Computed values

1. O diffusion along the coherent interface of W(001) with TiN(001), matched at 1:1 surface cells, rotated by 0°, TiN strained by 5.9% and 5.9%: PBEsol (remark: the same calculation in r2SCAN missed its lab check; an idealized interface) O interstitial migration barrier along [010] 0.41 eV, O interstitial migration barrier along [-100] 0.41 eV
2. intergranular diffusion of O along the Σ9 (221)[1-10] symmetric tilt boundary in fcc Ag: RPBE (remark: the same calculation in r2SCAN missed its lab check) O interstitial migration barrier along [1-10] 0.12 eV, O interstitial migration barrier along [11-4] 0.72 eV
3. O diffusion along the symmetrical [1-10] tilt boundary (Σ = 3, (112) boundary plane) in face-centred cubic Ir: PBEsol (remark: the same calculation in r2SCAN missed its lab check) O interstitial migration barrier along [1-10] 1.07 eV, O interstitial migration barrier along [11-1] 1.89 eV
4. O diffusion along the Σ5 (310)[001] symmetric tilt grain boundary in bcc Ta: r²SCAN (remark: this method missed its lab check) O interstitial migration barrier along [001] 1.26 eV, O interstitial migration barrier along [1-30] 1.26 eV
5. O diffusion along the Σ19 (116)[1-10] symmetric tilt grain boundary in bcc Mo: r²SCAN (remark: this method missed its lab check) O interstitial migration barrier along [1-10] 0.78 eV, O interstitial migration barrier along [33-1] 2.67 eV